Formula, Symmetry, Method, "Fröhlich parameter max(αe, αh)"
ordered In0.75Ga0.25P, No. 215, "PBEsol's bands and phonons, by Fröhlich's formula", 0.2